Computed values

| compound | symmetry | case | method | remark | VBM depth below vacuum [eV] |
|---|---|---|---|---|---|
| Ra2PdO3 | Immm | (001) surface, 13.5 Å film | MGGAC | - | 2.31 |
| ZrI2 | - | atomically thin sheet | LDA | - | 4.08 |
| Sr2Pb | Pnma | (001) surface, 5.0 Å film | r2SCAN+SOC | - | 2.21 |
| (100)-oriented Cu2MgSiS4 surface | I-42m | 13.4 Å thick layer | MS1 | - | 5.61 |
| MgSn2O3 | Pmmn | sheet, 1 layer | PBEsol+D3(BJ) | - | 5.13 |
| (010)-oriented SnPb2SSe2 surface | Imm2 | 12.0 Å thick layer | PBEsol | - | 4.25 |
| (11-20)-oriented SnSc4C2Se surface | P-6m2 | 8.5 Å thick layer | r2SCAN | - | 3.70 |
| (010)-oriented CoPTe surface | Pca21 | 17.4 Å thick layer | TM | - | 4.90 |
| (001)-oriented Ca2AsH surface | P4/nmm | 8.1 Å thick layer | N12 | - | 2.72 |
| Cu2GeS3 | Fdd2 | (010) surface, 11.2 Å film | HSE12s | - | 5.92 |
| ScSbS3 | P21/m | sheet, 2 layers | rev-vdW-DF2 | - | 5.80 |
| NiPt3O8 | - | neutral missing oxygen atom (V_O) (next to 1 Ni and 2 Pt) in a sheet, 36-atom host supercell | PBEsol | - | 7.03 |
| Be3N2 | - | (10-10) film, about 7 Å thick, with Zn for the outermost Be | LDA | - | 4.68 |
| (110)-oriented half-Heusler RuVSb surface | - | 6.3 Å thick layer | HISS | - | 4.60 |
| CdI2-type VBr2 | P-3m1 | atomically thin sheet, 1 monolayer | r2SCAN+D3(BJ) | not the ground state | 5.25 |
| (11-20)-oriented Zn4MgS3Te2 surface | R3m | 4.0 Å thick layer | HSE06 | - | 6.57 |
| (010)-oriented AlIn4P2Sb3 surface | Cm | 6.5 Å thick layer | HSE06 | - | 5.25 |
| PdMnO4 | - | oxygen-site nitrogen (N_O) (next to 2 Mn and 1 Pd) in a sheet, substituted fraction x = 1/24 | r2SCAN | not the ground state; doubtful | 8.02 |
| (010)-oriented WCs2O2F4 surface | C2/m | 6.1 Å thick layer | r2SCAN | - | 5.65 |
| (100)-oriented AlIn2NAs2 surface | I-4m2 | 5.9 Å thick layer | r2SCAN | - | 4.76 |
| (11-20)-oriented Hg2NaKBr6 surface | R-3 | 10.7 Å thick layer | EV93 | - | 6.57 |
| (010)-oriented TbH2O2Cl surface | P21/m | 3.6 Å thick layer | PBEsol | not the ground state; doubtful: the cells may differ in a second way, such as a distortion that only some of them made, so their differences needn't come from the stated change | 4.32 |
| (11-20)-oriented AgNa4Cl5 surface | R-3m | 5.9 Å thick layer | BLYP | - | 4.68 |
| (101)-oriented scheelite-type VScO4 surface | - | 4.4 Å thick layer | HSE06 | - | 8.36 |